DFT results

ZnTe0.378Se0.622 (F-43m), random alloy
functional: r²SCAN+rVV10
average zinc–tellurium nearest-neighbour (NN) separation: 2.60 Å
average zinc–selenium nearest-neighbour (NN) separation: 2.46 Å

Ga0.208Al1.792O3 (C2/m), chemically disordered alloy
functional: DFT-r2SCAN
average gallium–oxygen nearest-neighbour (NN) separation: 1.94 Å
average aluminum–oxygen nearest-neighbour (NN) separation: 1.86 Å